PbLaFe₂O₆ [Imm2, orthorhombic] was studied in r2SCAN+U, where its magnitude of the Fe spin magnetic moment with spin-orbit coupling equals 3.77 μ_B and its net μ_spin (SOC) equals 9.00 μB per formula unit.

RbLaMnWO₆ [P2₁, monoclinic] was studied in r2SCAN+U shifted to the HSE06 gap, where its direct absorption edge (α = 1 μm⁻¹) equals 3.44 eV, its calculated excess of the optical onset over the energy gap equals 0.24 eV, its direct absorption edge (α = 10 μm⁻¹) equals 3.66 eV, its direct absorption coefficient at 589 nm equals 0.00 per μm and its ideal PCE at 0.5 μm absorber thickness (direct transitions only) equals 1.5 %.

KTbO₂ [R3̄m, rhombohedral] was studied in r2SCAN shifted to the HSE06 gap (remark: 4f levels left out), where its direct absorption edge (α = 1 μm⁻¹) equals 5.64 eV, its calculated excess of the optical onset over the energy gap equals 0.17 eV, its direct absorption edge (α = 10 μm⁻¹) equals 5.74 eV, its direct absorption coefficient at 589 nm equals 0.00 per μm and its ideal PCE at 0.5 μm absorber thickness (direct transitions only) equals 0.0 %.

Within r2SCAN+rVV10, LuCmTe₃ [Cmcm, orthorhombic] is found to have an energy above the hull (EAH) of 14 meV atom⁻¹, an atomization energy per atom of 4.79 eV per atom, a mass density of 8.53 g/cc, a total moment μ_tot of 0.00 μB per formula unit and a heat of formation with spin-orbit effects included of -1.517 eV per atom.

Ce₃VO₆ [R3̄, rhombohedral] was studied in r2SCAN+U, where its μ_Ce equals 0.82 μ_B.

UNb₃O₁₀ [Fddd, orthorhombic] was studied in r2SCAN+U, where its μ_U equals 0.77 μ_B.

Pd₈AuSb₂ [C2/m, monoclinic] was studied in r²SCAN, where its ρλ along the worst axis equals 16.2 ×10⁻¹⁶ Ω m².

Within r²SCAN, MgPd₆Au₂ [P4₂/mnm, tetragonal] is found to have a shortest Mg–Pd distance of 2.80 angstrom, a shortest Pd–Au distance of 2.80 angstrom and a NN Pd–Pd separation of 2.80 angstrom.

Ti₃GeC [Cmcm, orthorhombic] was studied in r²SCAN, where its Ti 3d projected DOS at the Fermi level (states/eV per Ti atom) equals 0.90, its Ge 4s projected DOS at the Fermi level (states/eV per Ge atom) equals 0.007, its Ge 4p projected DOS at the Fermi level (states/eV per Ge atom) equals 0.15 and its C 2p projected DOS at the Fermi level (states/eV per C atom) equals 0.053.

Y₄Pt₃Cu [Pm, monoclinic] was studied in r²SCAN, where its real relative permittivity (n² − k²) at 633 nm equals -2.0 and its optical dielectric constant (imaginary part, 633 nm) equals 12.

Ba4PdSI2 [P2/m] was studied in r2SCAN+rVV10, where its ρλ along the worst axis equals 128 ×10⁻¹⁶ Ω m² and its current spin polarization equals 36 %.

Within r²SCAN, Ni₂TaGa [P6₃/mmc, hexagonal] is found to have a wavelength of the reflectance dip of 420 nm and a dip reflectivity R_dip of 50 %.

Mg₂Ga₆Al [Amm2, orthorhombic] was studied in r²SCAN, where its real relative permittivity (n² − k²) at 633 nm equals -51 and its optical dielectric constant (imaginary part, 633 nm) equals 26.

Ba₂NpMoO₆ [I4/m, tetragonal] was studied in r2SCAN+U, where its magnitude of the Np spin magnetic moment with spin-orbit coupling equals 1.62 μ_B and its magnitude of the Mo spin magnetic moment with spin-orbit coupling equals 1.66 μ_B.

Sr2P6O17 [P21] was studied in r²SCAN, where its elastic stiffness constant C44 equals 21.5 GPa, its elastic stiffness constant C55 equals 36.0 GPa, its elastic stiffness constant C66 equals 20.2 GPa, its elastic stiffness constant C15 equals 3.2 GPa, its elastic stiffness constant C25 equals 2.4 GPa and its elastic stiffness constant C35 equals -7.8 GPa.

NaLiZn₂Br₆ [C2/c, monoclinic] was studied in r2SCAN+rVV10, where its main component V_zz of the EFG tensor at Na equals 0.197 ×10²¹ V/m², its quadrupole asymmetry parameter for sodium equals 0.08, its size of the Na NMR quadrupolar coupling C_Q equals 0.495 MHz, its highest pure quadrupole resonance frequency of sodium equals 0.248 MHz, its main component V_zz of the EFG tensor at Li equals -0.088 ×10²¹ V/m² and its quadrupole asymmetry parameter for lithium equals 0.27.

Within r²SCAN, Y₃Ag₂Al₃ [Cmcm, orthorhombic] is found to have an elastic stiffness constant C44 of 40.6 GPa, an elastic stiffness constant C55 of 52.6 GPa and an elastic stiffness constant C66 of 44.8 GPa.

CsAg₂RuBr₈ [P1̄, triclinic] was studied in r2SCAN+rVV10, where its main component V_zz of the EFG tensor at Ru equals -6.00 ×10²¹ V/m², its quadrupole asymmetry parameter for ruthenium equals 0.56, its size of the Ru NMR quadrupolar coupling C_Q equals 66.8 MHz and its highest pure quadrupole resonance frequency of ruthenium equals 19.0 MHz.

Rb₂TlCrBr₆ [P2₁/c, monoclinic] was studied in r2SCAN+U+rVV10, where its m_e*[010] equals 6.7 mₑ and its conduction-band effective mass 21° off the bc-plane normal equals 9.0 mₑ.

Within r2SCAN+rVV10, KPrSiSe₄ [P2₁, monoclinic] is found to have an electron DOS effective mass of 2.1 mₑ, an effective conduction band density of states (300 K) of 7.7e+19 per cm³, an energy separation to the next conduction band of 0.42 eV, a hole mass of 0.83 mₑ, a hole DOS effective mass of 2.3 mₑ and an effective valence band density of states (300 K) of 8.7e+19 per cm³.

Within r²SCAN, Y₄AuO₇ [C2/m, monoclinic] is found to have a per-atom electron population of the occupied Y(4d) states of 1.2, a barycentre of the filled part of the Y 4d band referenced to the Fermi energy of -5.07 eV, a per-atom electron population of the occupied Au(5d) states of 9.1, a barycentre of the filled part of the Au 5d band referenced to the Fermi energy of -5.65 eV, a per-atom electron population of the occupied O(2p) states of 4.9 and a barycentre of the filled part of the O 2p band referenced to the Fermi energy of -4.58 eV.

Within r2SCAN+rVV10, Na8Sb2S [C2/m] is found to have a calculated E_gap of 0.86 eV.

CaCdFeF6 [P42nm] was studied in HSE06, where its calculated E_gap equals 2.67 eV.

NH₄Sb₄F₁₃ [I4̄, tetragonal] was studied in r²SCAN, where its energy above the hull (EAH) equals 0.0 meV atom⁻¹, its atomization energy per atom equals 3.71 eV per atom, its mass density equals 4.23 g/cc and its heat of formation with spin-orbit effects included equals -2.079 eV per atom.

Within r²SCAN, Zr₂Pt₉Cu [P4/mmm, tetragonal] is found to have an interband contribution to ε_2 at 3 eV of 19 and an interband contribution to ε_2 at 5 eV of 9.4.

YAu [Pnma, orthorhombic] was studied in r²SCAN, where its Fermi-level DOS including spin-orbit effects equals 0.71 per eV per atom.

Y2Rh4ZnGa3 [P-4m2] was studied in r²SCAN, where its Y 4d projected DOS at the Fermi level (states/eV per Y atom) equals 0.60, its Rh 4d projected DOS at the Fermi level (states/eV per Rh atom) equals 0.34, its Zn 3d projected DOS at the Fermi level (states/eV per Zn atom) equals 0.012, its Ga 4s projected DOS at the Fermi level (states/eV per Ga atom) equals 0.051 and its Ga 4p projected DOS at the Fermi level (states/eV per Ga atom) equals 0.41.

BaPd₄Ga₄ [I4/m, tetragonal] was studied in r²SCAN, where its optical absorption per unit volume of a small spherical particle in water between 400 and 700 nm equals 27 μm²/μm³ and its optical absorption per unit volume of a small spherical particle in water between 700 and 1350 nm equals 5.5 μm²/μm³.

Eu₅Rh₂ [C2/c, monoclinic] was studied in r²SCAN, where its ρλ along the worst axis equals 55.9 ×10⁻¹⁶ Ω m² and its current spin polarization equals -44 %.

Ni₂Ru₄Pt₃ [C2/m, monoclinic] was studied in r²SCAN, where its Bader partial charge averaged over Ni sites equals 0.19 e, its Bader partial charge averaged over Ru sites equals 0.21 e and its Bader partial charge averaged over Pt sites equals -0.41 e.

Within r2SCAN+U+rVV10, KCu₄Cl₇ [Pmn2₁, orthorhombic] is found to have a mean K Bader volume of 23.4 Å3, a mean Cu Bader volume of 13.1 Å3 and a mean Cl Bader volume of 27.8 Å3.

Within HSE06, Cs₄BaV₆O₁₈ [R3c, rhombohedral] is found to have a calculated minimum direct energy gap of 4.65 eV and a calculated band gap in the presence of spin-orbit coupling of 4.64 eV.